Computed values

Q: What does DD-PBE0 on HSE06 geometries give for As at a substitutional site paired with N at a substitutional site in cubic carbon (space group #227) (charge +1, spin 1/2, about Cs symmetry, nucleus: C with 3 C at 1.48 to 1.49 Å, with the most spin)?
A: The ¹³C Fermi contact term a is 156 MHz, the b(¹³C) (where A∥ = a + 2b) is 70.6 MHz and the net unpaired spin inside the atomic Voronoi polyhedron is 0.589 electrons.

Task: estimate the HSE06 hybrid DFT result for a Ga substitutional on Si paired with a vanadium substitutional on Si in 4H-silicon carbide (space group #186) (4H polytype, charge -1, spin 1/2, on the hexagonal site of Si and the quasi-cubic site of Si, about Cs symmetry, nucleus: C with 3 Si at 1.86 to 1.88 Å and 1 V at 1.98 Å, 1.98 Å from the atom with the most spin).
Answer: ¹³C Fermi contact term a -18.6 MHz, b(¹³C) (where A∥ = a + 2b) -0.89 MHz, net unpaired spin inside the atomic Voronoi polyhedron -0.013 electrons, integrated s spin density inside the atomic PAW sphere -0.003 electrons and site-projected net spin of p character (PAW sphere) -0.017 electrons